Computed values

* Ba4TeSe3 (Im-3m): DFT (PBEsol) volume 31.9 Å³ per atom
* Ni$_{6}$BSi$_{2}$ (P31m), Ga-on-Si substitution ($\mathrm{Ga_{Si}}$), 1-in-6 replacement: optPBE-vdW substitution energy 0.54 eV
* (11-20) ZrTa$_{3}$Al$_{2}$C$_{2}$ surface (P3m1), 4.7 Å thin film: MACE-MPA-0 (machine-learned potential) surface energy 2.42 J/m²
* Au3Ag2In2 (P-1): DFT (r2SCAN) energy of formation -0.12 eV per atom
* CmPd3, (111) film, about 7 Å thick, with Hf for the outermost Cm: DFT (PBEsol) work function 4.82 eV
* LaVO4 (I41/a), (001) surface, 5.9 Å film: HISS+SOC calculated smallest direct gap 5.746 eV
* (10-11) Co$_{2}$AgSn$_{4}$ surface (R-3m), 3.6 Å thin film: DFT-LDA (remark: doubtful) density of states within about 0.2 eV of the Fermi level 0.842 states/eV per atom
* CuAl2-type iron digermanide, Sc-on-Ge substitution ($\mathrm{Sc_{Ge}}$), 1-in-16 replacement: DFT (r2SCAN) substitution energy -1.57 eV
* (11-20) PdNi$_{2}$InSb surface (P3m1), 6.3 Å thin film: HSE12s work function 4.58 eV
* A15 Nb$_{3}$Ir, Cd-on-Nb substitution ($\mathrm{Cd_{Nb}}$), 1-in-24 replacement: rev-vdW-DF2 (remark: doubtful: it includes the strain energy of another functional's geometry) substitution energy 1.45 eV
* V$_{3}$W$_{3}$N$_{4}$ (P4mm), neutral vacancy on the N sublattice ($\mathrm{v_{N}}$) (site 1 of 4), supercell size: 40 atoms, reference: pure elements: hybrid DFT (HSE06) (remark: doubtful: it includes the strain energy of another functional's geometry) defect formation energy 2.02 eV
* RbInP (C2/m), (010) surface, 10.4 Å film: WC calculated band gap 0.44 eV
* NbZn$_{3}$ (P-6m2): DFT (r2SCAN) lattice constant a 2.826 Å, lattice constant c 8.931 Å, density 7.771 g/cm³, mean distance to the nearest neighbour 2.712 Å, mean distance from Nb to its 12 nearest neighbours 2.842 Å
* BiTeO$_{4}$ (Cc), neutral vacancy on the O sublattice ($\mathrm{V_{O}}$) (site 8 of 8), supercell size: 24 atoms, reference: pure elements: vdW-DF-cx (remark: doubtful: it includes the strain energy of another functional's geometry) defect formation energy 1.88 eV
* MgSc$_{4}$Ir$_{2}$Cu (R-3m), neutral Cu-on-Ir antisite ($\mathrm{Cu_{Ir}}$), periodic cell with 32 atoms: r²SCAN+SOC density of states within about 0.4 eV of the Fermi level 0.610 states/eV per atom
* ZrTiZn4 (F-43m), neutral Zr vacancy, 24-atom cell: r²SCAN+D3(BJ) density of states within about 0.4 eV of the Fermi level 0.491 states/eV per atom, spin polarisation near the Fermi level -0.23 %, largest spin moment on one atom 1.308 μB
* Mg$_{2}$Ir$_{3}$Zn$_{6}$ (C2/m), neutral vacancy on the Ir sublattice ($\mathrm{V_{Ir}}$) (next to 2 Mg and 10 Zn), supercell size: 33 atoms, reference: pure elements: hybrid DFT (HSE06) (remark: doubtful: it includes the strain energy of another functional's geometry) defect formation energy 1.32 eV
* Cd$_{5}$Hg$_{2}$Se$_{7}$ (P1), neutral Hg-on-Cd antisite ($\mathrm{Hg_{Cd}}$) (site 3 of 5), supercell size: 28 atoms, reference: pure elements: PET-OMat-S+D3(BJ) (machine-learned potential) defect formation energy 0.82 eV
* Te2As2S (R-3m), sheet, 2 layers: rVV10 electron affinity 4.40 eV
* Ge$_{4}$Si$_{3}$ (I-4m2), neutral vacancy on the Si sublattice ($\mathrm{V_{Si}}$) (site 3 of 3), 28-atom simulation cell, Si-rich chemical potentials: r²SCAN+SOC (remark: doubtful: it includes the strain energy of another functional's geometry) defect formation energy 2.88 eV
* Ta2NbAsP2 (Amm2), (010) surface, 14.9 Å film: DFT (r2SCAN) density of states within about 0.2 eV of the Fermi level 0.285 states/eV per atom
* (1 1 0) Y$_{3}$AlN surface (Cmcm), 13.6 Å thin film: HSEsol (remark: doubtful: it includes the strain energy of another functional's geometry) surface energy 1.23 J/m²
* BeLa$_{3}$AlS$_{7}$ (P6$_{3}$), Sn-on-Al substitution ($\mathrm{Sn_{Al}}$), 1-in-4 replacement: r²SCAN+D3(BJ) net spin moment of the cell 1 μB, largest spin moment on one atom 0.229 μB
* La2ZnN2 (I4/mmm), Ga substituting for Zn, 1 in 5: BEEF-vdW substitution energy -0.45 eV